According to DFT-PBEsol, Cd₂Hg₂SSe₂Te (Pm, monoclinic) has a theoretical density of 6.727 g/cm³, an average nearest-neighbour interatomic distance of 2.618 Å, a mean separation ⟨d⟩ between sulfur and its 4 closest neighbors of 2.572 Å and a mean separation ⟨d⟩ between tellurium and its 4 closest neighbors of 2.774 Å.
At the DFT-PBE level, Au₂Na (P6₃/mmc, hexagonal) shows a theoretical density of 11.00 g/cm³, an average nearest-neighbour interatomic distance of 2.946 Å, a cell length a of 5.600 Å, a c of 9.269 Å and a mean separation ⟨d⟩ between sodium and its 16 closest neighbors of 3.333 Å.
At the DFT-r2SCAN level, ZnCd3Se2STe (Pm) shows a theoretical density of 5.388 g/cm³, an average nearest-neighbour interatomic distance of 2.532 Å, a cell length a of 6.043 Å, a lattice parameter b of 4.269 Å, a c of 8.602 Å and a β (conventional cell) of 90.34 °.
At the DFT-PBEsol level, Ag₄BrCl₄CsIK (Pm, monoclinic) shows a theoretical density of 4.362 g/cm³, an average nearest-neighbour interatomic distance of 2.719 Å, a cell length a of 7.438 Å, a lattice parameter b of 5.682 Å, a c of 9.107 Å and a β (conventional cell) of 109.6 °.